Computed values

DFT-PBEsol predicts that InP [F-43m] (under [110] uniaxial compressive stress) (remark: not checked against measurements; in r2SCAN an instability sets in before the peak) has an ideal compressive strength (first peak of the true stress) of 18.8 GPa and an engineering compressive strain at the peak stress of 18 %. DFT-r2SCAN gives tetragonal (P42/nmc) ZrO2 with Gd on 6.25% of the cation sites, Si on 3.12% of the cation sites and compensating vacancies on 1.56% of the O sites (stress-free, one quasi-random Zr29Gd2SiO63 cell) (remark: not checked against measurements) a shortest edge of the pseudocubic cell of 5.114 Å, a middle edge of the pseudocubic cell of 5.114 Å and a longest edge of the pseudocubic cell of 5.197 Å.